First-principles data

Formula & Symmetry & System & Theory & Cell volume per atom [Å³ per atom] \\
\hline
orthorhombic IrAg & Cmmm, No. 65 & - & GGA-PBE & 16.0 \\
Zr3Ti2O10 & I4/mmm & at 1.5 GPa & GGA-PBE & 10.4 \\